Task: estimate the DFT (r2SCAN) result for BaIr2GaP (I4mm, tetragonal).
Answer: imaginary part of the interband dielectric function at 0.5 eV 23, imaginary part of the interband dielectric function at 0.75 eV 18, imaginary part of the interband dielectric function at 1 eV 15, imaginary part of the interband dielectric function at 1.25 eV 15, imaginary part of the interband dielectric function at 1.5 eV 17 and imaginary part of the interband dielectric function at 2 eV 14

Task: estimate the r2SCAN+U result for FrScCr2O8 (P-3, trigonal).
Answer: francium electric field gradient (Vzz) -2.54 ×10²¹ V/m², EFG asymmetry parameter η at the Fr site 0.00, scandium electric field gradient (Vzz) -0.54 ×10²¹ V/m², EFG asymmetry parameter η at the Sc site 0.00, Sc quadrupolar coupling magnitude 2.85 MHz and highest zero-field quadrupole resonance frequency of the Sc nuclei 0.611 MHz

Task: estimate the DFT (r2SCAN) result for Sc3HfGa4 (Pmma, orthorhombic).
Answer: ΔEf -0.55 eV/atom

Q: What does r2SCAN+rVV10 give for Na2PuAgSb2 (Pmc21)?
A: The ΔEf is -0.59 eV/atom.

Task: estimate the r2SCAN+rVV10 result for Zr(NH2)2F2 (C2/m).
Answer: electron effective mass along b 0.42 m_e and effective mass of electrons at an angle of 29° to [101] 4.1 m_e

Q: What does r2SCAN shifted to the HSE06 gap give for Hf3ZrO8 (I-42m, tetragonal)?
A: The ordinary index no at 589 nm (E ⊥ c) is 2.18 and the refractive index along the c axis at 589 nm is 2.08.

Q: What does hybrid DFT (HSE06) give for K2GeS6O21 (P-3, trigonal)?
A: The theoretical band-gap energy is 6.22 eV.

Task: estimate the r2SCAN+rVV10 result for La3SeS2 (Immm).
Answer: ΔEf -2.39 eV/atom

Q: What does DFT (r2SCAN) give for SrCaCuSi3 (Fmmm, orthorhombic)?
A: The Re(ε) at 633 nm is 12 and the imaginary part of the dielectric function at 633 nm is 14.

Task: estimate the DFT (r2SCAN) result for CaAu12In6 (R-3, rhombohedral).
Answer: volume 20.4 Å³/atom

Q: What does r2SCAN+rVV10 give for RaSr2Te3 (P-3m1, trigonal)?
A: The volume is 40.2 Å³/atom.

Q: What does hybrid DFT (HSE06) give for K3AuGe4 (Pmmn, orthorhombic)?
A: The theoretical band-gap energy is 1.20 eV.

Task: estimate the DFT (r2SCAN) result for Mn5Si3 (I4/mcm).
Answer: net magnetization 1.74 μB/atom

Q: What does DFT (r2SCAN) give for Pd6AuBi3 (C2/m)?
A: The (ρλ)_max (worst transport axis) is 20.6 ×10⁻¹⁶ Ω m².

Q: What does DFT (r2SCAN) give for Sc2Zn6Ge3 (P-62m)?
A: The Ge quadrupolar coupling magnitude is 11.8 MHz and the highest zero-field quadrupole resonance frequency of the Ge nuclei is 1.93 MHz.

Task: estimate the DFT (r2SCAN) result for SrCa2YS4 (P2/m).
Answer: bulk modulus B0 67 GPa

Q: What does hybrid DFT (HSE06) give for CaVP2O7 (P21/c)?
A: The magnitude of the largest V magnetic moment within atomic spheres is 2.28 μ_B.

Task: estimate the DFT (r2SCAN) result for CaRu2Al2B (P4/mmm, tetragonal).
Answer: Re(ε) at 633 nm 2.3 and imaginary part of the dielectric function at 633 nm 10

Task: estimate the DFT (r2SCAN) result for Mg5Cu4Ag (P4/mmm).
Answer: avg. Bader vol. (Mg) 5.9 Å³, avg. Bader vol. (Cu) 24.9 Å³ and avg. Bader vol. (Ag) 28.2 Å³

Q: What does DFT (r2SCAN) give for PrCo8P5 (Pmmn, orthorhombic)?
A: The ΔEf is -0.63 eV/atom.

Q: What does r2SCAN+rVV10 give for VP5O15 (Pc)?
A: The vanadium electric field gradient (Vzz) is 5.26 ×10²¹ V/m², the EFG asymmetry parameter η at the V site is 0.56, the V quadrupolar coupling magnitude is 6.61 MHz and the highest zero-field quadrupole resonance frequency of the V nuclei is 1.37 MHz.

Task: estimate the r2SCAN+rVV10 result for ReO3F (P2/c).
Answer: dE_g/dP -74.9 meV/GPa, theoretical dE_g/d ln V 1.45 eV, theoretical volume deformation potential of the minimum direct band gap 1.29 eV and bulk modulus −V(∂P/∂V) 19.3 GPa

Q: What does DFT (r2SCAN) give for Sr2Cu3AuSb4 (P-4m2, tetragonal)?
A: The reflectivity (450 nm) is 51 %, the reflectivity (550 nm) is 44 %, the reflectivity (633 nm) is 37 % and the reflectivity (650 nm) is 36 %.

Q: What does r2SCAN+U give for NiTaO4 (I41md, tetragonal)?
A: The avg. Bader vol. (Ni) is 7.7 Å³, the avg. Bader vol. (Ta) is 8.9 Å³ and the avg. Bader vol. (O) is 11.9 Å³.